| crystal | symmetry | system | theory | ΔV/V$_{0}$ [%] |
|---|---|---|---|---|
| hexagonal NbSiC$_{2}$ | P6$_{3}$mc, #186 | under 5 GPa | PBEsol | -2.357 |